{"formula": "monoclinic ZrO₂", "case": "(Ga_Zr + Si_Zr) complex, minimum-energy configuration at every charge state", "xc": "DD-r²SCAN", "remark": "not checked against measurements", "P_min (q = -1, EF at VBM), lowest principal value of the elastic dipole tensor Pij (P > 0 for expansion) [eV]": -16.9, "intermediate principal double-force moment of the defect (elastic dipole, positive = expansive), charge -1, Fermi level at the top of the valence band [eV]": -4.5, "maximum eigenvalue of the elastic dipole tensor Pij for q = -1 and EF = E_VBM (positive = expansive) [eV]": 7.5}
{"formula": "4H-SiC", "sg": "P6₃mc, no. 186", "case": "(B_C + Ge_Si) complex, minimum-energy configuration at every charge state", "xc": "DD-r²SCAN", "remark": "not checked against measurements", "algebraically smallest eigenvalue of Pij, the elastic dipole tensor, in the 0 charge state (positive if the crystal expands) [eV]": 4.1, "intermediate principal elastic dipole component, charge 0 (sign convention: positive = expansive) [eV]": 14.2, "highest principal component of the elastic dipole tensor, P_max (charge state 0, positive for expansion of the host) [eV]": 14.6}
{"formula": "wurtzite ZnO", "case": "(Ag_Zn + In_Zn) complex, minimum-energy configuration at every charge state", "xc": "HSE06", "remark": "not checked against measurements", "algebraically smallest eigenvalue of Pij, the elastic dipole tensor, in the 0 charge state (positive if the crystal expands) [eV]": 12.3, "intermediate principal elastic dipole component, charge 0 (sign convention: positive = expansive) [eV]": 14.0, "highest principal component of the elastic dipole tensor, P_max (charge state 0, positive for expansion of the host) [eV]": 14.1}
{"formula": "Pt", "sg": "Fm-3m, no. 225", "case": "(Ge_Pt + v_Pt) complex, lowest-energy structure on the migration pathway", "xc": "RPBE", "remark": "the same calculation in PBEsol missed its lab check", "lowest eigenvalue of the elastic dipole tensor (positive for lattice expansion) [eV]": -11.3, "intermediate eigenvalue of the elastic dipole tensor (positive for lattice expansion) [eV]": -10.7, "P1 (elastic dipole principal values ordered P1 ≥ P2 ≥ P3, positive for dilatation of the crystal) [eV]": -9.1}
{"formula": "ferroelectric orthorhombic HfO₂", "case": "Coᵢ center, lowest-energy structure on the migration pathway", "xc": "PBEsol", "remark": "the supercell may bias an open shell's anisotropy; not checked against measurements", "algebraically smallest eigenvalue of Pij, the elastic dipole tensor, in the 0 charge state (positive if the crystal expands) [eV]": 9.1, "intermediate principal elastic dipole component, charge 0 (sign convention: positive = expansive) [eV]": 11.1, "highest principal component of the elastic dipole tensor, P_max (charge state 0, positive for expansion of the host) [eV]": 13.9}
{"formula": "wurtzite AlN", "sg": "P6₃mc, no. 186", "case": "(O_N + Zr_Al) complex, minimum-energy configuration at every charge state", "xc": "HSE06", "remark": "not checked against measurements", "P_min (q = -1, EF at VBM), lowest principal value of the elastic dipole tensor Pij (P > 0 for expansion) [eV]": 9.6, "intermediate principal double-force moment of the defect (elastic dipole, positive = expansive), charge -1, Fermi level at the top of the valence band [eV]": 21.9, "maximum eigenvalue of the elastic dipole tensor Pij for q = -1 and EF = E_VBM (positive = expansive) [eV]": 23.1}
{"formula": "diamond cubic Si", "sg": "Fd-3m, no. 227", "case": "(Sb_Si + Zn_Si) complex, minimum-energy configuration at every charge state", "xc": "r2SCAN", "P_min (q = -1, EF at VBM), lowest principal value of the elastic dipole tensor Pij (P > 0 for expansion) [eV]": 6.9, "intermediate principal double-force moment of the defect (elastic dipole, positive = expansive), charge -1, Fermi level at the top of the valence band [eV]": 7.8, "maximum eigenvalue of the elastic dipole tensor Pij for q = -1 and EF = E_VBM (positive = expansive) [eV]": 7.8}
{"formula": "β-Ga2O3", "sg": "C2/m", "case": "S on O's site next to a vacancy of O, in the lowest form on its migration path", "xc": "r2SCAN", "remark": "a rival form or path lies close; not checked against measurements", "algebraically smallest eigenvalue of Pij, the elastic dipole tensor, in the 0 charge state (positive if the crystal expands) [eV]": 1.6, "intermediate principal elastic dipole component, charge 0 (sign convention: positive = expansive) [eV]": 7.6, "highest principal component of the elastic dipole tensor, P_max (charge state 0, positive for expansion of the host) [eV]": 14.7}
{"formula": "cubic BAs", "sg": "F-43m, no. 216", "case": "(As_B + Be_B) complex, minimum-energy configuration at every charge state", "xc": "DD-r²SCAN", "remark": "not checked against measurements", "algebraically smallest eigenvalue of Pij, the elastic dipole tensor, in the 0 charge state (positive if the crystal expands) [eV]": 17.6, "intermediate principal elastic dipole component, charge 0 (sign convention: positive = expansive) [eV]": 22.2, "highest principal component of the elastic dipole tensor, P_max (charge state 0, positive for expansion of the host) [eV]": 22.2}
{"formula": "α-Al₂O₃", "sg": "R-3c, no. 167", "case": "(F_O + Y_Al) complex, minimum-energy configuration at every charge state", "xc": "DD-r²SCAN", "remark": "not checked against measurements", "P_min (q = -1, EF at VBM), lowest principal value of the elastic dipole tensor Pij (P > 0 for expansion) [eV]": 13.0, "intermediate principal double-force moment of the defect (elastic dipole, positive = expansive), charge -1, Fermi level at the top of the valence band [eV]": 36.2, "maximum eigenvalue of the elastic dipole tensor Pij for q = -1 and EF = E_VBM (positive = expansive) [eV]": 46.7}
{"formula": "rutile GeO₂", "sg": "P4₂/mnm, no. 136", "case": "Au_Ge center, minimum-energy configuration at every charge state", "xc": "DD-r²SCAN", "remark": "not checked against measurements", "P_min (q = +1, EF at VBM), lowest principal value of the elastic dipole tensor Pij (P > 0 for expansion) [eV]": 6.5, "intermediate principal double-force moment of the defect (elastic dipole, positive = expansive), charge +1, Fermi level at the top of the valence band [eV]": 9.7, "maximum eigenvalue of the elastic dipole tensor Pij for q = +1 and EF = E_VBM (positive = expansive) [eV]": 15.2}
{"formula": "theta-TaN", "sg": "P-6m2", "case": "S on N's site next to a vacancy of N, in the lowest form on its migration path", "xc": "PBEsol", "remark": "a rival form or path lies close; not checked against measurements", "lowest eigenvalue of the elastic dipole tensor (positive for lattice expansion) [eV]": 19.4, "intermediate eigenvalue of the elastic dipole tensor (positive for lattice expansion) [eV]": 19.4, "P1 (elastic dipole principal values ordered P1 ≥ P2 ≥ P3, positive for dilatation of the crystal) [eV]": 20.1}
{"formula": "α-Ge", "case": "(In_Ge + v_Ge) complex, minimum-energy configuration at every charge state", "xc": "HSE06", "P_min (q = -2, EF at VBM), lowest principal value of the elastic dipole tensor Pij (P > 0 for expansion) [eV]": -18.5, "intermediate principal double-force moment of the defect (elastic dipole, positive = expansive), charge -2, Fermi level at the top of the valence band [eV]": -3.1, "maximum eigenvalue of the elastic dipole tensor Pij for q = -2 and EF = E_VBM (positive = expansive) [eV]": 2.1}
{"formula": "rutile SnO₂", "sg": "P4₂/mnm, no. 136", "case": "Cr_Sn center, minimum-energy configuration at every charge state", "xc": "DD-r²SCAN", "remark": "the spin is unsure; the supercell may bias an open shell's anisotropy; not checked against measurements", "P_min (q = +1, EF at VBM), lowest principal value of the elastic dipole tensor Pij (P > 0 for expansion) [eV]": -16.0, "intermediate principal double-force moment of the defect (elastic dipole, positive = expansive), charge +1, Fermi level at the top of the valence band [eV]": -15.4, "maximum eigenvalue of the elastic dipole tensor Pij for q = +1 and EF = E_VBM (positive = expansive) [eV]": -10.8}
{"formula": "HfSiO₄", "sg": "I4₁/amd, no. 141", "case": "(Si_Hf + v_Hf) complex, minimum-energy configuration at every charge state", "xc": "r2SCAN", "remark": "not checked against measurements", "P_min (q = -2, EF at VBM), lowest principal value of the elastic dipole tensor Pij (P > 0 for expansion) [eV]": 2.0, "intermediate principal double-force moment of the defect (elastic dipole, positive = expansive), charge -2, Fermi level at the top of the valence band [eV]": 11.6, "maximum eigenvalue of the elastic dipole tensor Pij for q = -2 and EF = E_VBM (positive = expansive) [eV]": 24.9}
{"formula": "beta-Si₃N₄", "case": "(C_N + C_Si) complex, minimum-energy configuration at every charge state", "xc": "HSE06", "remark": "not checked against measurements", "P_min (q = -1, EF at VBM), lowest principal value of the elastic dipole tensor Pij (P > 0 for expansion) [eV]": -11.3, "intermediate principal double-force moment of the defect (elastic dipole, positive = expansive), charge -1, Fermi level at the top of the valence band [eV]": -3.4, "maximum eigenvalue of the elastic dipole tensor Pij for q = -1 and EF = E_VBM (positive = expansive) [eV]": 6.5}
{"formula": "α-GaN", "case": "(Ca_Ga + Fe_Ga) complex, minimum-energy configuration at every charge state", "xc": "DD-r²SCAN", "remark": "not checked against measurements", "algebraically smallest eigenvalue of Pij, the elastic dipole tensor, in the 0 charge state (positive if the crystal expands) [eV]": 10.6, "intermediate principal elastic dipole component, charge 0 (sign convention: positive = expansive) [eV]": 16.1, "highest principal component of the elastic dipole tensor, P_max (charge state 0, positive for expansion of the host) [eV]": 16.1}
{"formula": "A-La₂O₃", "case": "Taᵢ center, lowest-energy structure on the migration pathway", "xc": "PBEsol", "remark": "a rival form or path lies close; the supercell may bias an open shell's anisotropy; not checked against measurements", "P_min (q = +2, EF at VBM), lowest principal value of the elastic dipole tensor Pij (P > 0 for expansion) [eV]": 5.9, "intermediate principal double-force moment of the defect (elastic dipole, positive = expansive), charge +2, Fermi level at the top of the valence band [eV]": 5.9, "maximum eigenvalue of the elastic dipole tensor Pij for q = +2 and EF = E_VBM (positive = expansive) [eV]": 16.0}
{"formula": "zinc-blende GaAs", "case": "(B_Ga + Ga_As) complex, minimum-energy configuration at every charge state", "xc": "DD-r²SCAN", "P_min (q = +1, EF at VBM), lowest principal value of the elastic dipole tensor Pij (P > 0 for expansion) [eV]": -8.9, "intermediate principal double-force moment of the defect (elastic dipole, positive = expansive), charge +1, Fermi level at the top of the valence band [eV]": -7.4, "maximum eigenvalue of the elastic dipole tensor Pij for q = +1 and EF = E_VBM (positive = expansive) [eV]": 1.0}
{"formula": "alpha-quartz SiO₂", "sg": "P3₂21, no. 154", "case": "(Zr_Si + Fᵢ) complex, minimum-energy configuration at every charge state", "xc": "DD-r²SCAN", "remark": "the supercell may bias an open shell's anisotropy; not checked against measurements", "algebraically smallest eigenvalue of Pij, the elastic dipole tensor, in the 0 charge state (positive if the crystal expands) [eV]": -0.6, "intermediate principal elastic dipole component, charge 0 (sign convention: positive = expansive) [eV]": 8.8, "highest principal component of the elastic dipole tensor, P_max (charge state 0, positive for expansion of the host) [eV]": 11.3}
{"formula": "fluorite CaF₂", "case": "(Ni_Ca + v_Ca) complex, lowest-energy structure on the migration pathway", "xc": "HSE06", "remark": "a rival form or path lies close; the supercell may bias an open shell's anisotropy; not checked against measurements", "P_min (q = -2, EF at VBM), lowest principal value of the elastic dipole tensor Pij (P > 0 for expansion) [eV]": 1.9, "intermediate principal double-force moment of the defect (elastic dipole, positive = expansive), charge -2, Fermi level at the top of the valence band [eV]": 5.9, "maximum eigenvalue of the elastic dipole tensor Pij for q = -2 and EF = E_VBM (positive = expansive) [eV]": 10.7}
{"formula": "diamond (C)", "case": "(Ge_C + N_C) complex, minimum-energy configuration at every charge state", "xc": "HSE06", "algebraically smallest eigenvalue of Pij, the elastic dipole tensor, in the 0 charge state (positive if the crystal expands) [eV]": 25.1, "intermediate principal elastic dipole component, charge 0 (sign convention: positive = expansive) [eV]": 30.0, "highest principal component of the elastic dipole tensor, P_max (charge state 0, positive for expansion of the host) [eV]": 52.1}
{"formula": "bixbyite In₂O₃", "case": "(Zn_In + v_In) complex, minimum-energy configuration at every charge state", "xc": "HSE06", "remark": "the supercell may bias an open shell's anisotropy; not checked against measurements", "P_min (q = -1, EF at VBM), lowest principal value of the elastic dipole tensor Pij (P > 0 for expansion) [eV]": -6.6, "intermediate principal double-force moment of the defect (elastic dipole, positive = expansive), charge -1, Fermi level at the top of the valence band [eV]": 0.9, "maximum eigenvalue of the elastic dipole tensor Pij for q = -1 and EF = E_VBM (positive = expansive) [eV]": 2.9}
{"formula": "zinc-blende ZnS", "sg": "F-43m", "case": "Ga on Zn's site next to a vacancy of Zn, in the lowest form on its migration path", "xc": "r2SCAN", "remark": "not checked against measurements", "P_min (q = -1, EF at VBM), lowest principal value of the elastic dipole tensor Pij (P > 0 for expansion) [eV]": -4.4, "intermediate principal double-force moment of the defect (elastic dipole, positive = expansive), charge -1, Fermi level at the top of the valence band [eV]": -4.2, "maximum eigenvalue of the elastic dipole tensor Pij for q = -1 and EF = E_VBM (positive = expansive) [eV]": -3.8}